DFT results

PrRhSi [P4/nmm] was studied in r2SCAN (remark: doubtful: the cell isn't fully relaxed), where its volume equals 19.7 A^3/atom.
Pb3TeSeI2 [#8] was studied in SevenNet-0 (machine-learned potential), where its B_0 equals 10 GPa.
Within LDA, Ta3MoCo2Cu2 [#99] is found to have a total magnetic moment per atom of 0.13 μB per atom.
NbTe2 (niobium ditelluride) [#194] (under biaxial strain of +2% in the (0001) plane, other dimensions fixed) was studied in vdW-DF3-opt2, where its computed E_g equals 0.00 eV. In experiments on unstrained NbTe2 (C2/m), the band gap is 0 eV (a metal, no gap).
Li4Sr4Bi3Sb [I4mm] was studied in GW (G0W0@r2SCAN), where its computed E_g equals 1.48 eV.
C14H18Br2At2N2 [P-1] (+0.75% uniaxial strain along [100]) was studied in HSE06 (remark: doubtful), where its CBM effective mass equals 2.77 mₑ.
Within optB88-vdW, NaPbCoH6 [#216] (remark: doubtful) is found to have a hole effective mass (harmonic mean over directions) of 2.116 mₑ.
Mg2CdI6 [#12] (at p = 2 GPa) was studied in HSE06+D3, where its computed E_g equals 3.28 eV.
Within rev-vdW-DF2, WRh3 [#221] is found to have a computed E_g of 0.00 eV.
Sc2Ru3Co [R-3m] (+1% uniaxial strain along [0001]) was studied in LDA, where its density of states within about 0.2 eV of the Fermi energy equals 0.934 states/eV per atom, its largest on-site spin moment equals 0.000 μB, its E_strain equals 1.171 meV/atom and its axial stress under uniaxial loading (tensile positive) equals 2.513 GPa.
Mn2Ir3Ge [#194] was studied in HSE06 (remark: not the ground state), where its volume equals 15.6 A^3/atom.
CuMoO4-III [P-1] (-2% biaxial strain in the (001) plane) was studied in PBEsol, where its total magnetic moment per atom equals 0.00 μB per atom.
YCoGe2 [#63] was studied in HSE06, where its volume equals 17.4 A^3/atom.
Within r2SCAN, Fe3As [#223] is found to have a calculated density of 8.137 g/cm^3, an average nearest-neighbor distance ⟨d_NN⟩ of 2.381 Å, an a-axis lattice constant of 4.625 Å and a shortest Fe nearest-neighbor distance of 2.313 Å.
MnCo4Al5 [P4/mmm] (-0.75% uniaxial strain along [100]) was studied in PBEsol, where its density of states within about 0.2 eV of the Fermi energy equals 0.468 states/eV per atom, its spin polarisation near the Fermi level equals -14.29 %, its largest on-site spin moment equals 1.926 μB, its E_strain equals 0.552 meV/atom and its axial stress under uniaxial loading (tensile positive) equals -1.841 GPa.
Rb2AgBr7 [I4/mmm] was studied in MS1, where its CBM effective mass equals 0.36 mₑ.
Within r2SCAN+SOC, Ta2Ag2C [R-3m] is found to have a formation energy of -0.22 eV/atom.
Within HSE12s, ScAu6Zn [#12] (P4/mmm site ordering) is found to have a density of states within about 0.4 eV of the Fermi energy of 0.360 states/eV per atom.
Within LDA, Nb5Mn [#65] is found to have a density of states within about 0.2 eV of the Fermi energy of 0.981 states/eV per atom.
Within r2SCAN+D3(BJ), Bi8Te3 [R-3m] (-2% uniaxial strain along [0001]) is found to have an a-axis lattice constant of 4.503 Å, a lattice constant c of 65.27 Å, a calculated density of 8.929 g/cm^3, an average nearest-neighbor distance ⟨d_NN⟩ of 3.084 Å, a d_min(Te–first shell) of 3.084 Å and a distance from tellurium to the furthest atom in its first coordination sphere of 3.254 Å.
Within r2SCAN, Bi2WO6 (BWO) [#12] (-2% (100) biaxial strain) is found to have a hole effective mass (harmonic mean over directions) of 1.940 mₑ, an E_strain of 9.999 meV/atom and a direction-averaged in-plane stress σ_ip (positive for tension) of -5.656 GPa.
HfTi3O8 [C2/m] was studied in r2SCAN, where its volume equals 10.9 A^3/atom.
Ta2Nb2VC5 [#160] was studied in r2SCAN, where its formation energy equals -0.67 eV/atom.
Ba2SeH2 [#139] (under uniaxial strain of +0.8% in the [100] direction) was studied in HSE06, where its computed E_g equals 2.96 eV.